Calculated properties

crystal, symmetry, case, functional, remark, result
"Hf₀.₅Zr₀.₅O₂ + 6.25 at.% Sr (cation basis), orthorhombic Pbca, antipolar, with 3.12% of O sites empty to balance the dopant charge", -, "on a (111) polar-phase template at -2% epitaxial strain, in its own energetically favored orientation, one Hf₁₅Zr₁₅Sr₂O₆₂ quasirandom configuration", r2SCAN+rVV10, -, mean Bader charge of Sr 1.60 e; mean Bader charge of Hf 2.71 e; mean Bader charge of Zr 2.67 e; mean Bader charge of O -1.35 e
monoclinic Ga₂O₃, -, "selenium at the oxygen position, O site type: 3 × Ga at mean 1.91 Å, spin polarization 1 μB at q = +3 and 0 μB at q = +2", HISS, one charge is never the lowest (negative U), mass-weighted displacement ΔQ between the charge states (+3/+2) 3.36 amu^½ Å; largest displacement of an atom between the charge states (+3/+2) 0.20 Å
atomic Al adsorbed on Al/Rh-terminated RhAl(110) precovered with 15.8 Al per nm², -, surface cell area 1.01 nm², r2SCAN+rVV10//rev-vdW-DF2, the same calculation in rev-vdW-DF2 missed its lab check on clean surfaces; the surface itself rearranges, formation energy (against Al(s)) 0.77 eV; change in adsorption energy from the clean surface (positive if weaker) 1.32 eV
clean Si(001)-(2×1) surface, -, "band of the symmetric Si-C stretch of CH bonded to three Si (mixed with the Si-P stretch of PH2 bonded to Si; one mode per cell) at the reacting site after the step PH3(g) → PH2* + H* (at the two atoms of one dimer (bare Si and bare C)), cell area 2.4 nm²", DFT-PBEsol, "not checked against measurements; the product may have lower forms; less sure, as it couples to atoms that were held; rough, from few k-points", "infrared intensity (per cell, summed over both in-plane directions) 34 km/mol"
gaseous VPhCl3⁻, -, anion of: trichloro(phenyl)vanadium, ωB97M-V//ωB97X-D3(BJ), -, ground-state spin multiplicity 3
Cl interstitial in amorphous In-Ga-Zn-O (In:Ga:Zn = 3:1:1), -, site-averaged, HISS + transition-state theory with r2SCAN prefactors, a learned potential made the glass; not checked against measurements; a lower hop is often missed; one hop doesn't show how mobile it is, "log10 of the lowest-barrier hop's rate per second (charge -1, Cl moves to another place, at 100 °C) -0.6; log10 of the lowest-barrier hop's rate per second (charge -1, Cl moves to another place, at 250 °C) 3.2; log10 of the lowest-barrier hop's rate per second (charge -1, Cl moves to another place, at 400 °C) 5.3"
amorphous SiO₂ with a surface OH density of 4.1 nm⁻², -, "etch step (*O)3SiF + HF(g) + MeOH(g) → (*O)2SiF2 + *OH + CH3OH(g) (HF breaking the Si-O back bond, with MeOH as the proton's relay), fourfold-coordinated Si, initially 1.58 Å from F and 1.60/1.61/1.63 Å from its O neighbors, 1.63 Å bond dissociates, 1.45 nm² simulation cell", rev-vdW-DF2//r2SCAN+rVV10, "not checked against measurements; one patch of a glass that a learned potential made; one site of one small amorphous model; the reference surface relaxed to a lower form; the surface is metastable, as it has a lower form", "co-adsorption energy of both molecules before reaction (negative if bound) -1.32 eV; reaction energy (from the separated reactants to the separated products) -1.29 eV; reaction energy (from the separated reactants to the adsorbed products, before desorption) -2.00 eV; desorption energy of the gaseous product 0.71 eV"
TiB₂, P6/mmm, "germanium diffusing by the vacancy mechanism, occupying the Ti lattice site, associated with a missing Ti atom", optB86b-vdW on r2SCAN geometries, not checked against measurements; may not be converged with the cell's size, solute-vacancy binding energy (positive if they attract) 0.66 eV
a single Mo adatom on one layer of pseudomorphic Pd on Cu(111), -, -, r2SCAN+rVV10, "a lower site may have been missed; the adatom is metastable, as it's lower once it enters or rearranges the surface; the adatom is partly embedded, or the surface buckles under it; the added element's arrangement is assumed", height above the clean surface's outermost atom (at its lowest site) 2.05 Å; Bader charge (at its lowest site) 0.82 e; magnitude of its Hirshfeld spin moment (at its lowest site) 2.51 μB
GeTe, R3m, "polar rhombohedral structure, in shear on (11-20) along [-1101], other stresses relaxed", DFT-r2SCAN, this method missed its lab check; the structure may change to another form before the highest stress, ideal shear strength (first peak of the true stress) 2.72 GPa; ratio of the ideal strength to the shear modulus 0.072
amorphous InZnO_x (In/Zn = 1/3), -, "O atom (of a hydroxyl; neighbours Zn at 2.07 Å (which has 4 O), In at 2.22 Å (6 O), In at 2.35 Å (6 O); H at 0.974 Å; 0.97 Å from the defect) at interstitial H (charge +1; as a hydroxyl; nearest metals Zn at 2.4 Å, In at 2.5 Å, Zn at 2.5 Å, In at 2.6 Å and Zn at 3.0 Å)", HSE06 ΔSCF on r2SCAN geometries, "a learned potential made the glass; without the cell's charged background, about 0.2 eV higher per unit of positive charge", core-level O 1s binding-energy shift (relative to its element's mean in the defect-free film) 2.10 eV
InP, -, "beryllium at the indium position complexed with nitrogen at the phosphorus position, Cs geometry, charge q = +2", DFT-r2SCAN, -, "bond length Be-N (at the defect, 64-site cell, one k-point) 1.543 Å; net spin moment 1 μB"